When MnSiGe [Fmm2] is calculated with PBEsol, the energy of mixing from MnSi2 and MnGe2 in the I4/mmm structure is 38.75 meV/atom.